First-principles data

Calculations on Al4B4Sb5As3 [P3m1, no. 156] with MACE-MPA-0 (machine-learned potential) yield a bulk modulus K of 74 GPa.
With GW (G0W0 from PBE), we obtain for Zr2IrAuSn2 [R3m, no. 160] a calculated minimum vertical band gap of 1.717 eV.
Calculations on MnCoPt3Ni3 [P-4m2, no. 115] with GGA-PBE yield a unit-cell parameter a of 3.737 Å, a c-axis lattice parameter of 7.554 Å, a density of 13.78 g/cm^3 and an average nearest-neighbor distance ⟨dNN⟩ of 2.593 Å.
Calculations on YSbO4 [I41/amd, no. 141] with r²SCAN yield a calculated minimum vertical band gap of 3.145 eV.